Simulation summary

| Formula | Symmetry | Method | Result |
|---|---|---|---|
| BaIn11Ga | C2/m | r2SCAN | electron occupation of the 5p subshell per barium atom 6.0; occupied Ba 5p band center relative to the Fermi level -14.38 eV; electron occupation of the 5s subshell per indium atom 1.3; occupied In 5s band center relative to the Fermi level -4.77 eV; electron occupation of the 5p subshell per indium atom 1.8; occupied In 5p band center relative to the Fermi level -3.40 eV |
| ordered Hg0.5Zn0.5S | Pna2_1 | r2SCAN | electron occupation of the 5d subshell per mercury atom 10; occupied Hg 5d band centre relative to the VBM -6.32 eV; electron occupation of the 3d subshell per zinc atom 10; occupied Zn 3d band centre relative to the VBM -6.25 eV; electron occupation of the 3p subshell per sulfur atom 5.1; occupied S 3p band centre relative to the VBM -2.63 eV |
| Mg6RhCu5 | Cmmm | r2SCAN | electron occupation of the 4d subshell per rhodium atom 9.0; occupied Rh 4d band center relative to the Fermi level -2.10 eV; electron occupation of the 3d subshell per copper atom 9.9; occupied Cu 3d band center relative to the Fermi level -3.16 eV |
| Cu | Fm-3m | r2SCAN | electron occupation of the 3d subshell per copper atom 9.8; occupied Cu 3d band center relative to the Fermi level -3.04 eV |
| La4Ni3Al16 | P4/mmm | r2SCAN | electron occupation of the 3p subshell per aluminum atom 2.0; occupied Al 3p band center relative to the Fermi level -3.28 eV |
| ordered PtSn0.5Si0.5 | Pmmn | r2SCAN | electron occupation of the 3p subshell per silicon atom 2.7; occupied Si 3p band center relative to the Fermi level -4.66 eV |
| Sc2MnFeGe2 | Ibam | r2SCAN | electron occupation of the 3d subshell per scandium atom 1.9; occupied Sc 3d band center relative to the Fermi level -1.92 eV; electron occupation of the 3d subshell per manganese atom 5.7; occupied Mn 3d band center relative to the Fermi level -2.75 eV; electron occupation of the 3d subshell per iron atom 6.7; occupied Fe 3d band center relative to the Fermi level -2.62 eV |
| Mo3Al2C | P4_132 | r2SCAN | electron occupation of the 4d subshell per molybdenum atom 5.2; occupied Mo 4d band center relative to the Fermi level -3.14 eV; electron occupation of the 3p subshell per aluminum atom 2.2; occupied Al 3p band center relative to the Fermi level -4.03 eV; electron occupation of the 2p subshell per carbon atom 3.2; occupied C 2p band center relative to the Fermi level -4.95 eV |